Compound; Symmetry; Case; Theory; Lowest zone-centre optic mode frequency (negative when imaginary) [1/cm]
ZrTiGe2O8; Immm; at 2.5 GPa; HSE; 75.14